{"compound": "MgAu3", "space_group": "P63/mmc", "system": "(10-10) surface", "method": "r²SCAN", "E_vac − EF [eV]": 4.85}
{"compound": "ThRu", "space_group": "Pm-3m", "system": "(210) surface", "method": "PBE", "E_vac − EF [eV]": 2.87}